We ran rev-vdW-DF2 on the band of the antisymmetric Si-O stretch of O bonded to two Si (one mode per cell) at the reacting site after the step O-H* + SiMe3(NMe2) → O-SiMe3* + HNMe2 on α-quartz SiO2(10-10) with 7.6 vicinal silanols per nm² (1.3 nm² cell) (remark: not checked against measurements; the product may have lower forms) and found that its I_IR per cell (E ⊥ surface) is 180 km/mol.